DFT results

## gaseous Co(NO)(PMe3), name: nitrosyl(trimethylphosphine)cobalt
ωB97M-V//ωB97X-D3(BJ) results
remark: not checked against measurements; spin-contaminated; a structure keeps a stray imaginary mode
adiabatic electron affinity (EA_a): 0.27 eV

## gaseous MoCl2(NCMe)2, name: bis(acetonitrile)dichloromolybdenum
r2SCAN-D4//ωB97X-D3(BJ) results
remark: not checked against measurements; the ion may have a lower form
electron affinity (adiabatic, anion rearranged): 2.10 eV

## gaseous ZrCl4(NCMe), name: (acetonitrile)tetrachlorozirconium
r2SCAN-D4//ωB97X-D3(BJ) results
remark: not checked against measurements; the ion may have a lower form
electron affinity (adiabatic, anion rearranged): 1.54 eV

## gaseous Se(NHtBu), name: (tert-butylamido)selenium
ωB97M-V//ωB97X-D3(BJ) results
remark: not checked against measurements
adiabatic electron affinity (EA_a): 1.37 eV

## gaseous V(OEt)3, name: triethoxovanadium
ωB97M-V//ωB97X-D3(BJ) results
remark: not checked against measurements
adiabatic electron affinity (EA_a): 0.87 eV